Calculated properties

We ran transition-state theory on rev-vdW-DF2//r2SCAN+rVV10 on the reaction O-[C4H12NSi]* + Ti(NMe2)4 → O-Ti(NMe2)3* + [C4H12NSi]NMe2 (Ti(NMe2)4 = tetrakis(dimethylamido)titanium) at a full inhibitor layer of bis(dimethylamino)dimethylsilane (bound by SiMe2(NMe2)2 + H* → SiC4H12N* + C2H7N; 2.1 per nm²) on a-SiO2 (4.1 OH/nm²) (1.45 nm² supercell, gas pressure 10 Pa) (remark: not checked against measurements; an unconfirmed saddle; one patch of a glass that a learned potential made; the slab has a lower form; with estimated vibrations) and found that its log10 of the rate constant of the reaction from the adsorbed state in s⁻¹ (250 °C) is -11.3.